Relaxed structures from a DFT study of these cases:
- Fe on Ga's site with added H near the interface of Si3N4 on the polar faces of GaN
- Fe on Ga's site near the interface of Si3N4 on the polar faces of GaN

They can include metastable forms and reference structures, such as a clean host or a free molecule. Learned potentials proposed many of the starting structures, and made any amorphous part.

A periodic cell (FeGa74H21N146Si50, charge -4, net moment 1 μB), relaxed in r2SCAN:
292
Lattice="11.4786 0 0 -0.4415 11.4701 0 -0.2932 -0.2245 23.9293" pbc="T T T"
H 7.258 10.393 0.044
N 0.023 6.623 0.523
N 10.043 1.265 0.667
N 9.161 4.393 0.687
N 6.944 1.975 0.815
N 3.809 2.712 0.819
N 0.753 3.545 0.821
N 6.113 4.976 0.753
N 3.04 5.776 0.848
N 2.136 8.864 0.827
N 10.495 9.654 0.808
N 4.277 11.09 0.779
N 1.651 0.443 0.867
N 8.28 7.359 0.914
N 5.236 8.079 0.88
N 7.386 10.414 1.043
Ga 8.685 2.495 1.323
Ga 10.116 7.842 1.341
Ga 0.342 1.671 1.394
Ga 5.652 3.175 1.42
Ga 10.934 4.856 1.409
Ga 7.834 5.562 1.449
Ga 4.733 6.261 1.407
Ga 1.764 7.029 1.358
Ga 0.804 10.191 1.397
Ga 9.194 10.992 1.408
Ga 6.497 0.286 1.474
Ga 3.34 0.906 1.46
Ga 2.552 4.083 1.451
Ga 6.972 8.62 1.549
Ga 3.889 9.34 1.492
N 8.746 2.526 3.329
N 10.946 4.83 3.332
N 1.675 7.095 3.336
N 10.087 7.853 3.303
N 6.506 0.209 3.421
N 3.452 0.958 3.406
N 0.332 1.749 3.368
N 5.621 3.274 3.375
N 2.546 4.01 3.397
N 7.852 5.561 3.369
N 4.793 6.326 3.374
N 3.887 9.373 3.406
N 0.79 10.128 3.367
N 9.191 10.936 3.361
N 6.975 8.623 3.452
Ga 1.657 0.458 4.003
Ga 10.06 1.253 4.021
Ga 6.977 2.01 3.996
Ga 3.873 2.745 4.038
Ga 0.781 3.516 4.012
Ga 9.188 4.285 4.003
Ga 6.083 5.043 4.024
Ga 3.002 5.813 3.983
Ga -0.072 6.602 4.006
Ga 8.329 7.347 4.01
Ga 2.099 8.867 4.024
Ga 10.51 9.649 4.007
Ga 7.426 10.432 4.037
Ga 5.208 8.094 4.058
Ga 4.317 11.166 4.068
N 9.201 4.295 5.949
N 3.008 5.816 5.943
N -0.073 6.587 5.944
N 8.319 7.36 5.94
N 10.513 9.658 5.949
N 1.671 0.47 5.962
N 10.071 1.241 5.974
N 6.982 2.002 5.955
N 3.884 2.757 5.982
N 0.795 3.523 5.963
N 6.099 5.049 5.963
N 5.211 8.113 5.987
N 2.119 8.881 5.961
N 7.427 10.427 5.974
N 4.321 11.172 6.005
Ga 6.538 0.221 6.624
Ga 3.423 0.978 6.637
Ga 0.36 1.741 6.636
Ga 8.745 2.509 6.609
Ga 5.654 3.262 6.61
Ga 2.56 4.037 6.611
Ga 10.969 4.805 6.606
Ga 7.872 5.578 6.573
Ga 4.767 6.321 6.6
Ga 1.695 7.099 6.597
Ga 10.088 7.88 6.606
Ga 6.992 8.639 6.591
Ga 3.875 9.384 6.624
Ga 0.796 10.159 6.648
Ga 9.198 10.923 6.649
N 7.869 5.595 8.502
N 4.773 6.324 8.54
N 1.712 7.103 8.537
N 10.097 7.859 8.509
N 6.994 8.649 8.529
N 6.516 0.224 8.574
N 3.431 0.997 8.582
N 0.375 1.743 8.601
N 8.737 2.534 8.557
N 5.654 3.27 8.553
N 2.568 4.04 8.563
N 10.991 4.796 8.556
N 3.898 9.376 8.558
N 0.867 10.157 8.571
N 9.154 10.965 8.568
Ga 9.193 4.33 9.133
Ga 6.12 5.06 9.146
Ga -0.069 6.628 9.138
Ga 8.352 7.388 9.125
Ga 5.237 8.114 9.148
Ga 10.066 1.233 9.198
Ga 6.975 2.002 9.209
Ga 3.888 2.771 9.23
Ga 0.826 3.521 9.248
Ga 3.004 5.822 9.199
Ga 2.126 8.884 9.226
Ga 7.438 10.433 9.197
Ga 4.299 11.169 9.187
Ga 1.682 0.432 9.272
Fe 10.541 9.676 9.366
N 8.357 7.419 11.05
N 10.053 1.279 11.142
N 9.192 4.373 11.063
N 6.142 5.068 11.071
N 3.008 5.831 11.141
N -0.058 6.667 11.066
N 5.252 8.107 11.084
N 4.274 11.137 11.118
N 1.707 0.455 11.244
N 6.976 1.993 11.176
N 3.901 2.792 11.17
N 0.83 3.553 11.246
N 2.15 8.863 11.193
N 7.428 10.437 11.166
N 10.559 9.807 11.48
Ga 10.962 4.896 11.644
Ga 8.759 2.589 11.696
Ga 7.866 5.664 11.71
Ga 4.798 6.315 11.696
Ga 10.107 7.963 11.736
Ga 7.013 8.635 11.71
Ga 6.467 0.182 11.755
Ga 0.346 1.727 11.839
Ga 5.672 3.303 11.786
Ga 1.681 7.08 11.813
Ga 3.933 9.336 11.761
Ga 3.468 1.001 11.87
Ga 2.616 4.076 11.925
Ga 9.134 11.03 11.895
Ga 0.918 10.142 12.019
H 3.692 1.079 13.442
H 0.215 1.539 13.382
N 8.952 2.947 13.555
N 10.808 5.195 13.587
N 8.088 5.779 13.639
N 4.932 6.257 13.593
N 7.022 8.317 13.611
N 5.675 11.306 13.58
N 5.672 3.503 13.694
N 1.425 7.126 13.748
N 10.015 7.798 13.65
N 2.977 4.311 13.796
N 4.078 8.765 13.77
N 9.038 -0.018 13.938
H 6.632 3.692 13.974
H 0.003 4.524 13.986
N 1.608 9.802 13.967
Si 9.159 4.568 14.075
H 4.245 9.72 14.121
Si 8.42 7.417 14.155
Si 5.503 7.704 14.197
Si 4.605 4.742 14.29
Si -0.195 6.828 14.264
H 0.483 2.65 14.425
Si 2.419 8.335 14.48
H 9.356 10.958 14.454
Si 5.529 1.174 14.615
Si 6.985 11.116 14.64
Si 8.817 1.691 14.698
N 0.593 3.38 15.137
Si 2.227 3.878 15.249
Si 0.93 10.568 15.249
N 7.257 1.31 15.276
N 1.541 0.774 15.498
N 10.701 10.595 15.644
N 9.234 4.317 15.744
N 3.39 2.685 15.834
N 10.118 1.817 15.867
N 5.716 7.636 15.914
N 8.491 7.829 15.874
N 4.623 0.29 16.001
N 4.729 4.824 16.047
N -0.354 6.767 16.021
N 6.621 10.138 15.979
Si 10.647 3.434 16.143
Si -0.092 0.769 16.228
N 2.835 8.019 16.177
Si 3.042 1.123 16.289
H 9.104 5.112 16.355
N 1.988 5.217 16.408
Si 7.064 8.555 16.468
Si 4.598 3.306 16.903
Si 9.838 7.559 16.9
Si 4.4 7.881 16.918
N 1.316 10 16.903
H 6.442 1.97 17.015
Si 5.274 10.782 16.974
Si 0.535 5.72 17.148
Si 3.496 5.35 17.188
Si -0.345 10.173 17.274
N -0.382 4.189 17.59
Si 2.535 9.129 17.61
N 4.283 9.487 17.615
N 5.74 2.318 17.676
H 6.837 6.024 17.83
N -0.139 0.293 17.933
N 2.585 1.332 17.921
N 10.337 8.889 17.938
N 9.422 6.411 18.092
N 4.098 6.647 18.107
N 6.867 0.076 18.197
N 3.584 3.959 18.166
N 7.114 8.725 18.182
H 2.017 0.612 18.337
H 8.752 2.14 18.441
N 0.63 6.71 18.592
Si 7.948 5.971 18.792
Si 2.739 2.713 18.902
Si 7.398 10.329 18.901
N 9.613 2.188 18.979
Si 10.068 3.858 19.011
Si 5.924 1.255 19.14
Si 10.377 0.7 19.331
N 8.372 4.409 19.331
N 2.118 8.814 19.346
Si 10.591 6.478 19.378
N 9.007 10.656 19.468
Si 10.134 9.283 19.644
Si 6.527 8.093 19.741
Si 4.301 6.242 19.826
N 1.393 3.04 19.93
Si 1.625 7.236 19.945
N 5.013 -0.111 19.963
N 3.894 2.241 20.065
N 10.947 4.928 20.057
N 5.453 4.869 20.166
N 2.593 5.835 20.276
N 7.519 6.821 20.252
N 9.918 7.748 20.316
N 4.92 7.883 20.291
N 6.674 9.715 20.345
N 6.438 2.445 20.36
Si 7.143 4.01 20.436
N 2.187 0.29 20.479
Si 1.154 4.622 20.608
N -0.015 9.88 20.609
Si 1.731 10.041 20.583
Si 4.929 3.33 20.747
Si 3.807 0.702 20.786
Si 4.805 9.706 20.817
N 11.039 0.987 20.908
Si 1.148 1.584 20.966
H -0.36 10.762 21.028
Si 8.719 7.321 21.476
H 0.181 8.192 21.525
N 0.717 7.324 21.553
N 3.15 9.845 21.682
Si 7.288 10.046 21.956
N 8.431 0.187 22.215
N 7.368 4.27 22.173
N 0.777 4.778 22.312
N 9.56 5.966 22.343
N 8.208 8.674 22.338
H 7.641 0.796 22.45
N 4.515 3.606 22.393
N 5.538 10.111 22.42
N 4.092 0.918 22.462
N 1.681 2.264 22.485
N 10.129 2.958 22.545
H 5.496 6.087 22.542
Si 9.962 1.088 22.622
Si -0.155 6.19 22.645
Si 8.981 4.321 22.841
Si 5.787 4.693 22.935
Si 3.41 2.378 23.028
Si 0.362 3.282 23.023
Si 4.056 10.806 22.964
H 1.9 8.646 23.735
H 10.126 9.456 23.716
H 7.936 7.307 23.833
H 4.981 7.916 23.79

A periodic cell (FeGa74H21N146Si50, charge -3), relaxed in r2SCAN:
292
Lattice="11.4786 0 0 -0.4415 11.4701 0 -0.2932 -0.2245 23.9293" pbc="T T T"
H 7.227 10.295 0.01
N 10.167 1.217 0.42
N 0.038 6.625 0.522
N 9.179 4.398 0.669
N 1.688 0.423 0.811
N 6.986 1.955 0.771
N 3.832 2.706 0.832
N 0.76 3.557 0.826
N 6.131 4.967 0.76
N 3.06 5.765 0.84
N 2.167 8.848 0.817
N 10.537 9.626 0.766
N 4.298 11.081 0.774
N 8.297 7.348 0.911
N 5.258 8.067 0.881
N 7.41 10.395 0.996
Ga 8.733 2.482 1.262
Ga 10.134 7.83 1.343
Ga 9.231 10.965 1.315
Ga 0.4 1.662 1.359
Ga 5.691 3.155 1.417
Ga 10.944 4.865 1.421
Ga 4.748 6.252 1.421
Ga 1.786 7.02 1.361
Ga 0.839 10.176 1.381
Ga 6.529 0.27 1.457
Ga 3.364 0.891 1.463
Ga 2.579 4.082 1.468
Ga 7.848 5.553 1.461
Ga 3.913 9.329 1.494
Ga 6.992 8.607 1.555
N 0.354 1.727 3.329
N 8.789 2.495 3.268
N 10.964 4.816 3.334
N 1.695 7.08 3.336
N 10.103 7.835 3.295
N 0.815 10.115 3.343
N 9.215 10.929 3.283
N 6.529 0.19 3.4
N 3.469 0.938 3.404
N 5.649 3.249 3.368
N 2.566 3.994 3.404
N 7.87 5.539 3.372
N 4.811 6.307 3.382
N 3.906 9.356 3.406
N 6.994 8.607 3.451
Ga 1.675 0.435 4.006
Ga 10.086 1.223 3.999
Ga 7.012 1.987 3.979
Ga 3.896 2.724 4.038
Ga 0.797 3.493 4.007
Ga 9.207 4.256 3.993
Ga 6.101 5.02 4.028
Ga 3.02 5.798 3.995
Ga -0.053 6.589 4.005
Ga 8.347 7.328 4.012
Ga 2.115 8.854 4.026
Ga 10.527 9.639 3.972
Ga 7.46 10.42 4.018
Ga 5.226 8.077 4.064
Ga 4.342 11.148 4.066
N 7.006 1.977 5.943
N 9.215 4.264 5.941
N -0.056 6.565 5.938
N 8.329 7.331 5.938
N 10.528 9.633 5.908
N 1.684 0.44 5.967
N 10.093 1.204 5.957
N 3.901 2.731 5.985
N 0.81 3.496 5.96
N 6.112 5.023 5.967
N 3.023 5.795 5.952
N 5.221 8.09 5.995
N 2.124 8.866 5.965
N 7.456 10.403 5.96
N 4.342 11.15 6.006
Ga 6.566 0.194 6.614
Ga 3.436 0.951 6.637
Ga 0.374 1.713 6.638
Ga 8.771 2.474 6.6
Ga 5.674 3.233 6.606
Ga 2.574 4.014 6.61
Ga 10.982 4.785 6.597
Ga 7.887 5.548 6.572
Ga 4.783 6.295 6.608
Ga 1.707 7.081 6.598
Ga 10.103 7.868 6.585
Ga 7.006 8.618 6.584
Ga 3.881 9.363 6.623
Ga 0.779 10.13 6.666
Ga 9.234 10.877 6.654
N 7.884 5.568 8.51
N 1.721 7.086 8.541
N 10.114 7.904 8.481
N 6.992 8.625 8.527
N 6.554 0.186 8.576
N 3.435 0.959 8.595
N 0.389 1.725 8.612
N 8.769 2.486 8.552
N 5.668 3.236 8.559
N 2.579 4.017 8.571
N 10.999 4.794 8.552
N 4.787 6.29 8.556
N 3.88 9.353 8.566
N 0.764 10.123 8.61
N 9.257 10.853 8.589
Ga 9.211 4.294 9.124
Ga -0.074 6.638 9.118
Ga 8.374 7.378 9.1
Ga 5.236 8.089 9.144
Ga 10.096 1.163 9.201
Ga 7.003 1.972 9.192
Ga 3.895 2.743 9.218
Ga 0.829 3.508 9.243
Ga 6.136 5.023 9.156
Ga 3.009 5.804 9.201
Ga 2.091 8.876 9.227
Ga 7.492 10.393 9.187
Ga 4.321 11.139 9.174
Ga 1.669 0.396 9.289
Fe 10.544 9.596 9.526
N 8.363 7.4 11.036
N 10.069 1.265 11.149
N 9.203 4.354 11.059
N 6.154 5.006 11.111
N -0.053 6.658 11.058
N 5.255 8.06 11.089
N 4.29 11.104 11.125
N 7 1.968 11.171
N 3.911 2.776 11.191
N 0.833 3.543 11.249
N 3.011 5.814 11.155
N 2.146 8.854 11.205
N 7.456 10.406 11.171
N 1.741 0.456 11.311
N 10.591 9.832 11.493
Ga 10.967 4.891 11.635
Ga 6.501 0.152 11.714
Ga 8.782 2.575 11.697
Ga 7.887 5.647 11.701
Ga 4.805 6.265 11.7
Ga 10.113 7.954 11.721
Ga 7.015 8.606 11.701
Ga 3.934 9.291 11.747
Ga 3.517 0.984 11.827
Ga 5.69 3.243 11.778
Ga 1.678 7.071 11.812
Ga 0.351 1.726 11.86
Ga 2.602 4.066 11.92
Ga 9.153 11.026 11.902
Ga 0.939 10.139 12.062
H 0.188 1.583 13.406
N 6.096 -0.055 13.543
H 3.998 1.22 13.525
N 8.934 2.957 13.564
N 10.797 5.202 13.587
N 8.082 5.781 13.633
N 5.005 6.111 13.606
N 10.002 7.811 13.635
N 6.989 8.279 13.601
N 5.584 3.177 13.849
N 2.952 4.27 13.806
N 1.409 7.131 13.753
N 4.069 8.673 13.765
N 8.989 0.03 13.992
H -0.01 4.535 13.988
N 1.62 9.819 14.011
H 6.552 3.398 14.101
Si 9.15 4.577 14.075
Si 8.407 7.42 14.142
H 4.274 9.618 14.126
Si 5.502 7.611 14.194
Si 4.565 4.648 14.342
Si -0.214 6.837 14.26
H 0.435 2.664 14.44
Si 5.467 1.295 14.488
Si 2.4 8.33 14.495
H 9.296 10.988 14.5
Si 6.927 11.202 14.641
Si 8.782 1.726 14.728
N 0.55 3.387 15.161
N 7.18 1.394 15.265
Si 2.176 3.892 15.265
Si 0.904 10.59 15.273
N 1.507 0.801 15.512
N 9.205 4.338 15.748
N 10.675 10.628 15.689
N 3.363 2.716 15.85
N 4.617 0.41 15.916
N 10.07 1.837 15.924
N 5.699 7.637 15.914
N 8.473 7.861 15.859
N 6.574 10.171 15.937
N -0.382 6.785 16.019
N 4.709 4.818 16.084
Si 10.607 3.455 16.168
N 2.806 8.024 16.193
Si -0.124 0.799 16.27
Si 3.01 1.155 16.288
H 9.063 5.135 16.354
N 1.955 5.239 16.405
Si 7.039 8.587 16.436
Si 9.81 7.583 16.894
Si 4.382 7.912 16.911
N 1.297 10.033 16.925
Si 5.253 10.85 16.918
H 6.387 2.011 17.016
Si 4.54 3.322 16.967
Si 0.501 5.743 17.149
Si 3.455 5.377 17.199
Si -0.359 10.198 17.309
N 11.069 4.203 17.61
Si 2.516 9.152 17.61
N 4.254 9.553 17.555
N 5.693 2.335 17.702
H 6.816 6.038 17.828
N 2.58 1.343 17.933
N 10.31 8.909 17.945
N -0.154 0.316 18
N 9.4 6.433 18.088
N 4.075 6.676 18.105
N 6.857 0.108 18.172
N 3.505 3.985 18.193
N 7.093 8.756 18.153
H 2.027 0.608 18.346
H 8.749 2.13 18.612
N 0.609 6.734 18.588
Si 7.929 5.985 18.788
Si 2.671 2.723 18.932
Si 7.372 10.35 18.878
Si 10.058 3.878 19.044
Si 5.919 1.265 19.138
N 9.632 2.198 19.114
N 8.351 4.418 19.326
N 2.11 8.832 19.342
Si 10.36 0.682 19.415
Si 10.57 6.504 19.372
N 8.978 10.663 19.501
Si 10.11 9.288 19.646
Si 6.504 8.116 19.718
Si 4.281 6.262 19.825
N 4.976 -0.07 19.943
Si 1.608 7.252 19.942
N 1.292 3.019 19.951
N 3.804 2.294 20.123
N 10.925 4.966 20.069
N 5.428 4.889 20.159
N 7.5 6.849 20.242
N 2.57 5.845 20.269
N 9.9 7.762 20.316
N 4.898 7.91 20.274
N 6.637 9.745 20.313
N 6.397 2.466 20.354
Si 7.114 4.029 20.431
N 2.143 0.306 20.503
Si 1.119 4.638 20.61
N -0.027 9.88 20.598
Si 1.72 10.052 20.584
Si 3.776 0.732 20.793
Si 4.894 3.357 20.752
Si 4.781 9.732 20.8
Si 1.128 1.589 21.043
N 10.991 0.929 21.111
H -0.384 10.701 21.105
N 0.709 7.352 21.549
Si 8.696 7.36 21.47
H 0.171 8.218 21.516
N 3.139 9.868 21.67
Si 7.259 10.092 21.914
N 8.361 0.279 22.132
N 7.363 4.29 22.163
N 0.771 4.816 22.312
N 9.546 6.014 22.348
N 8.202 8.739 22.302
N 4.518 3.624 22.407
N 5.527 10.143 22.394
H 7.572 0.811 22.523
N 4.079 0.93 22.465
Si 9.815 1.239 22.507
N 1.677 2.295 22.52
N 10.122 3.023 22.501
H 5.497 6.097 22.553
Si -0.161 6.228 22.652
Si 8.969 4.382 22.834
Si 5.788 4.704 22.95
Si 3.426 2.395 23.047
Si 0.377 3.338 23.04
Si 4.049 10.819 22.964
H 1.934 8.623 23.725
H 10.18 9.393 23.674
H 7.944 7.271 23.83
H 4.999 7.893 23.791

A periodic cell (FeGa74H21N146Si50, net moment 1 μB), relaxed in r2SCAN:
292
Lattice="11.4786 0 0 -0.4415 11.4701 0 -0.2932 -0.2245 23.9293" pbc="T T T"
H 7.233 10.306 0.02
N 10.16 1.233 0.443
N 0.033 6.629 0.543
N 9.184 4.404 0.686
N 1.686 0.434 0.837
N 6.993 1.966 0.798
N 3.839 2.714 0.84
N 0.763 3.566 0.837
N 6.131 4.98 0.765
N 2.168 8.857 0.827
N 10.538 9.636 0.777
N 4.302 11.092 0.782
N 3.058 5.776 0.864
N 8.302 7.355 0.924
N 5.263 8.079 0.891
N 7.415 10.405 1.008
Ga 8.738 2.499 1.251
Ga 10.133 7.839 1.341
Ga 9.23 10.973 1.31
Ga 6.528 0.275 1.449
Ga 0.403 1.679 1.358
Ga 5.691 3.172 1.409
Ga 10.951 4.874 1.418
Ga 4.752 6.261 1.413
Ga 1.785 7.029 1.362
Ga 0.841 10.183 1.379
Ga 3.372 0.902 1.455
Ga 2.583 4.085 1.465
Ga 7.845 5.559 1.459
Ga 3.916 9.339 1.491
Ga 6.997 8.615 1.554
N 0.356 1.74 3.336
N 8.796 2.503 3.27
N 10.967 4.83 3.338
N 1.694 7.09 3.348
N 10.105 7.844 3.303
N 9.218 10.938 3.289
N 6.532 0.197 3.402
N 3.472 0.947 3.406
N 5.653 3.259 3.37
N 2.57 4.001 3.408
N 7.874 5.547 3.378
N 4.815 6.316 3.384
N 3.908 9.364 3.41
N 0.815 10.123 3.353
N 7 8.613 3.458
Ga 1.68 0.448 3.987
Ga 10.091 1.234 3.99
Ga 7.012 1.996 3.96
Ga 3.9 2.733 4.029
Ga 0.803 3.507 3.998
Ga 9.21 4.266 3.981
Ga 6.101 5.029 4.02
Ga 3.024 5.806 3.982
Ga -0.051 6.601 4.008
Ga 8.349 7.334 4.008
Ga 2.119 8.862 4.018
Ga 10.53 9.646 3.961
Ga 7.456 10.427 4.003
Ga 5.227 8.083 4.056
Ga 4.343 11.157 4.056
N 7.008 1.985 5.932
N 9.215 4.271 5.933
N 3.021 5.804 5.947
N 8.337 7.342 5.948
N 10.527 9.644 5.915
N 1.685 0.452 5.962
N 10.094 1.218 5.956
N 3.901 2.74 5.98
N 0.808 3.508 5.954
N 6.114 5.031 5.962
N -0.064 6.58 5.953
N 5.223 8.096 5.991
N 2.126 8.876 5.968
N 7.455 10.412 5.955
N 4.343 11.159 6.001
Ga 6.562 0.206 6.599
Ga 3.443 0.962 6.624
Ga 0.379 1.729 6.625
Ga 8.765 2.487 6.586
Ga 5.673 3.241 6.593
Ga 2.576 4.023 6.6
Ga 10.98 4.789 6.588
Ga 7.884 5.552 6.561
Ga 4.783 6.299 6.599
Ga 1.711 7.086 6.591
Ga 10.101 7.876 6.577
Ga 7.002 8.624 6.573
Ga 3.889 9.371 6.612
Ga 0.796 10.145 6.618
Ga 9.222 10.9 6.606
N 8.767 2.486 8.54
N 5.669 3.235 8.544
N 10.993 4.8 8.541
N 7.886 5.568 8.498
N 4.788 6.29 8.546
N 1.718 7.091 8.533
N 10.112 7.931 8.516
N 6.992 8.627 8.517
N 6.558 0.19 8.562
N 3.439 0.959 8.58
N 0.391 1.73 8.599
N 2.578 4.02 8.558
N 3.88 9.359 8.553
N 0.774 10.136 8.595
N 9.245 10.874 8.569
Ga 9.209 4.298 9.127
Ga -0.054 6.615 9.134
Ga 8.337 7.363 9.116
Ga 5.229 8.084 9.141
Ga 10.097 1.211 9.204
Ga 6.998 1.977 9.191
Ga 3.896 2.749 9.218
Ga 0.834 3.519 9.243
Ga 6.131 5.019 9.156
Ga 3.014 5.801 9.2
Ga 2.122 8.859 9.233
Ga 7.456 10.389 9.195
Ga 4.321 11.141 9.179
Ga 1.695 0.437 9.295
Fe 10.542 9.649 9.302
N 9.202 4.347 11.05
N 8.356 7.39 11.03
N 10.066 1.252 11.139
N 6.147 4.994 11.106
N 3.007 5.81 11.145
N -0.059 6.651 11.053
N 5.249 8.054 11.076
N 4.284 11.1 11.114
N 6.997 1.966 11.157
N 3.901 2.766 11.171
N 0.829 3.538 11.238
N 2.146 8.845 11.186
N 7.44 10.401 11.16
N 1.727 0.44 11.274
N 10.572 9.784 11.363
Ga 6.484 0.159 11.717
Ga 8.778 2.571 11.698
Ga 10.963 4.881 11.65
Ga 7.879 5.634 11.712
Ga 4.801 6.258 11.705
Ga 10.102 7.928 11.731
Ga 7.004 8.594 11.703
Ga 5.674 3.226 11.775
Ga 1.677 7.061 11.818
Ga 3.935 9.289 11.754
Ga 3.499 0.973 11.863
Ga 0.354 1.72 11.855
Ga 2.605 4.06 11.924
Ga 9.14 11.009 11.886
Ga 0.93 10.118 12.033
H 3.789 1.131 13.447
H 0.209 1.53 13.392
N 6.106 -0.009 13.547
N 8.948 2.953 13.551
N 10.798 5.203 13.583
N 8.085 5.779 13.629
N 5.015 6.103 13.601
N 10.001 7.82 13.63
N 6.987 8.282 13.592
N 1.406 7.13 13.74
N 4.064 8.681 13.745
N 2.953 4.275 13.799
N 9.025 -0.001 13.942
N 5.581 3.137 13.861
H -0.01 4.537 14
N 1.583 9.819 13.971
H 6.553 3.384 14.087
Si 9.153 4.575 14.079
Si 8.405 7.421 14.148
H 4.269 9.618 14.127
Si 5.5 7.61 14.195
Si -0.214 6.839 14.265
Si 4.56 4.648 14.354
H 0.447 2.661 14.451
Si 2.39 8.336 14.485
H 9.324 10.97 14.486
Si 5.59 1.324 14.568
Si 6.96 11.175 14.622
Si 8.832 1.717 14.714
N 0.552 3.399 15.152
N 7.25 1.375 15.278
Si 2.177 3.902 15.267
Si 0.899 10.596 15.259
N 1.52 0.804 15.508
N 9.207 4.33 15.747
N 10.672 10.64 15.682
N 3.37 2.733 15.847
N 4.654 0.45 15.903
N 10.095 1.836 15.912
N 5.697 7.645 15.906
N 8.472 7.857 15.856
N 6.591 10.171 15.928
N -0.384 6.788 16.016
N 4.712 4.827 16.086
Si 10.615 3.459 16.173
N 2.808 8.037 16.173
Si -0.104 0.802 16.283
Si 3.021 1.172 16.28
H 9.047 5.119 16.359
N 1.956 5.251 16.398
Si 7.041 8.585 16.443
Si 9.808 7.582 16.898
Si 4.379 7.922 16.903
N 1.292 10.027 16.903
Si 5.272 10.86 16.919
Si 4.541 3.335 16.98
H 6.422 2.052 17.062
Si 3.451 5.388 17.202
Si 0.504 5.749 17.153
Si -0.361 10.195 17.303
N 4.252 9.572 17.534
N 11.075 4.206 17.614
Si 2.514 9.163 17.606
N 5.697 2.353 17.719
H 6.813 6.04 17.838
N 2.595 1.346 17.929
N 10.306 8.912 17.944
N -0.144 0.313 18.006
N 9.4 6.431 18.089
N 4.069 6.691 18.103
N 6.857 0.114 18.174
N 3.499 3.996 18.198
N 7.089 8.761 18.155
H 2.049 0.606 18.341
N 0.609 6.743 18.59
H 8.746 2.134 18.651
Si 7.929 5.986 18.795
Si 2.673 2.726 18.936
Si 7.375 10.355 18.883
N 9.644 2.2 19.124
Si 10.064 3.881 19.053
Si 5.918 1.269 19.152
N 8.357 4.42 19.337
N 2.111 8.844 19.34
Si 10.364 0.68 19.422
Si 10.569 6.506 19.373
N 8.981 10.666 19.507
Si 10.113 9.29 19.647
Si 6.505 8.119 19.721
Si 4.28 6.271 19.827
Si 1.609 7.262 19.945
N 4.98 -0.07 19.954
N 1.298 3.022 19.964
N 3.812 2.296 20.125
N 10.93 4.972 20.078
N 5.431 4.896 20.169
N 7.501 6.855 20.249
N 2.569 5.854 20.274
N 9.903 7.765 20.32
N 4.897 7.918 20.276
N 6.642 9.749 20.32
N 6.402 2.468 20.37
Si 7.118 4.032 20.438
N 2.145 0.314 20.511
Si 1.127 4.647 20.613
N -0.025 9.883 20.602
Si 1.721 10.058 20.587
Si 3.778 0.736 20.798
Si 4.897 3.362 20.757
Si 4.784 9.731 20.806
N 10.991 0.932 21.137
Si 1.132 1.593 21.055
H -0.385 10.698 21.116
Si 8.697 7.367 21.472
H 0.167 8.228 21.524
N 0.708 7.364 21.565
N 3.14 9.872 21.68
Si 7.263 10.09 21.919
N 8.365 0.282 22.147
N 7.365 4.297 22.176
N 0.776 4.825 22.323
N 8.209 8.742 22.323
N 4.519 3.633 22.416
N 9.549 6.022 22.365
N 5.533 10.143 22.408
H 7.564 0.821 22.499
N 4.08 0.936 22.475
Si 9.805 1.256 22.5
N 1.677 2.297 22.539
N 10.122 3.031 22.521
H 5.498 6.118 22.566
Si -0.16 6.234 22.65
Si 8.97 4.393 22.838
Si 5.788 4.72 22.944
Si 3.43 2.402 23.048
Si 0.383 3.349 23.044
Si 4.053 10.824 22.961
H 1.935 8.63 23.734
H 10.172 9.395 23.685
H 7.952 7.282 23.842
H 5.006 7.908 23.801
